Computed values

At the r2SCAN+U level, TbMn2O5 (Pbam, no. 55) shows an avg. Bader charge (Tb) of 2.24 e, an avg. Bader charge (Mn) of 1.91 e and an avg. Bader charge (O) of -1.21 e. At the HSE06 hybrid DFT level, ordered Rb1.5K0.5TlH3 (P-3m1, no. 164) shows a calculated band-gap energy of 2.35 eV. According to r2SCAN meta-GGA, Ba3YGa2O8 (C2/m, no. 12) has a magnetisation μ0M of 0.051 T. According to r2SCAN+rVV10, C4H2KN5O6 (P21/c, no. 14) has a bulk-to-shear modulus ratio of 2.35, a longitudinal sound velocity of 4.08 km/s, a speed of sound (transverse waves) of 2.12 km/s, an average speed of sound of 2.38 km/s, a ΘD of 317 K and a glass limit of κ_lat of 0.93 W/(m·K). According to r2SCAN meta-GGA, natrochalcite NaCu2H3S2O10 has an energy offset ΔE to the next same-spin valence band of 0.29 eV. At the HSE06 hybrid DFT level, CuAl2S4 (Fd-3m) shows a max abs(m) in Cu atomic spheres of 0.22 Bohr magnetons. According to r2SCAN meta-GGA, NbVFe4 (F-43m) has an avg. Bader charge (Nb) of 0.93 e, an avg. Bader charge (V) of 0.91 e and an avg. Bader charge (Fe) of -0.46 e. According to r2SCAN shifted to the HSE06 gap, Li2ScNpO6 (R3, no. 146) has a photon energy hν at the 1 per micron onset of direct absorption of 2.96 eV, a calculated energy difference ΔE (absorption onset minus band gap) of 0.04 eV, a photon energy hν at the 10 per micron onset of direct absorption of 3.99 eV, a direct absorption coefficient at 589 nm of 0.00 per μm and an ideal solar conversion efficiency of a 0.5 micron thick PV cell without phonon-assisted absorption of 4.3 %. At the r2SCAN meta-GGA level, CaY5Mg6 (Immm, no. 71) shows a V/N of 28.3 Å³/atom. At the r2SCAN+rVV10 level, LiBaAlBi2 (I-4m2, no. 119) shows a shortest Al–Bi bond length of 2.84 Å, a shortest Li–Bi bond length of 2.84 Å and a shortest Ba–Bi bond length of 3.71 Å. According to r2SCAN+rVV10 shifted to the HSE06 gap, Tl3Bi3PaSe8 (R-3m) has a no(589 nm) of 3.86 and a refractive index along the c axis at 589 nm of 3.90. At the r2SCAN+rVV10 level, Cs3Eu2I2Br5 (I4/mmm, no. 139) shows a basal-plane hole effective mass of 15 mₑ.